{"compound": "α-calcium difluoride", "system": "+2% biaxial strain in the (001) plane", "method": "HSE06@PBE", "computed Eg [eV]": 8.92, "expt.": "unstrained CaF2 (Fm-3m): band gap 12.6 eV"}
{"compound": "W2PtAl5", "space_group": "P4/mmm", "method": "PET-OMat-S (machine-learned potential)", "mean atomic volume [A^3/atom]": 15.4}